## aqueous [WO2(C3H4O3)(OH)(H2O)]⁻, octahedral, singlet, ligand bound by 1 alcohol O and 1 carboxyl O; ligand, in any protonation state: L-lactate
B3LYP-D4/C-PCM with 12 explicit outer waters results
mean W–O bond length to the ligand's alcohol group: 1.986 Å
average W–O(carboxyl) bond length: 2.177 Å
d_avg(W=O): 1.753 Å
mean tungsten–oxygen distance for coordinated OH⁻: 1.916 Å
average W–O distance to the coordinated water molecules: 2.298 Å
number of H-bonds donated by the solute to the outer waters: 3